Crystal  Space group  Functional  Hole effective mass along a direction 4° from [101] [m_e]
C₄H₉NaO₇  P1̄  r²SCAN+rVV10  30